Simulation summary

## Hg3Zn5S6Te2 (space group P3m1), +0.5% uniaxial strain along [0001]
revPBE0 results
mean atomic volume: 25 Å³ per atom

## ZrMnPt2 (space group Pmmm)
SevenNet-l3i5 (machine-learned potential) results
remark: not the ground state
heat of formation: -0.8 eV per atom

## In3Ga3PSb5 (space group No. 25), (001) plane strained biaxially by -2.4%
HSE06 results
calculated bandgap energy: 0.0 eV

## Be2CdSe3 (space group No. 9), using the Be2ZnSe3 cell parameters
HSE06 results
calculated Eg (direct): 3.554 eV

## wolframite-type MgWO4 (space group P2/c), -1% uniaxial strain along [010]
HSE06 results
d_max from W to its first coordination shell: 2.119 Å
strain averaged over the two transverse directions: 0.289 %

## Mn2Au5Si (space group No. 55)
LDA results
density of states within about 0.4 eV of the Fermi energy: 0.557 states/eV per atom
spin polarization P close to the Fermi level: -43.69 %
highest spin magnetic moment among all atomic sites: 4.079 μB

## Pd3Ni3GeSi5 (space group No. 99), [110] axis strained uniaxially by -2.4%
r²SCAN results
mean atomic volume: 13 Å³ per atom

## Sr2HfZrF12 (space group No. 21), using the Ba2HfZrF12 cell parameters
HSE06+BSE results
binding energy of the first direct exciton: 2.620 eV
lowest optically allowed excitonic transition energy: 6.483 eV
refractive index n at 589 nm with electron-hole interaction: 1.589

## ZnSnN2 (space group Pna21), on the lattice of ZnGeN2
WC results
effective mass of electrons: 0.09 mₑ

## C3H20N4O10 (space group Fmm2), at 3 GPa
vdW-DF3-opt2 results
remark: doubtful
directional harmonic mean hole mass ⟨1/mh*⟩⁻¹: 5.060 mₑ

## TiCo6Al5 (space group No. 65)
HSEsol results
mean atomic volume: 11 Å³ per atom

## Zr3Se2 (space group No. 139)
HSE06+D3(BJ) results
K0: 106 GPa

## PtNi7 (space group P-6m2), on the lattice of CoNi7
PBEsol results
total magnetic moment per atom: 0.6 μ_B/atom

## LiCoN (space group No. 31), (010) plane strained biaxially by +4.5%
mBEEF results
density of states within about 0.2 eV of the Fermi energy: 0.535 states/eV per atom
E(ε) − E(0): 27.10 meV/atom
half-trace of the in-plane stress tensor (compression negative): 9.285 GPa

## C22H24S2 (space group P-1), at 1.5 GPa
HSE06+D3 results
remark: doubtful
effective mass of electrons: 4.45 mₑ

## NpPt (space group No. 63), (001) plane strained biaxially by +1%
optB88-vdW+SOC results
total magnetic moment per atom: 1.7 μ_B/atom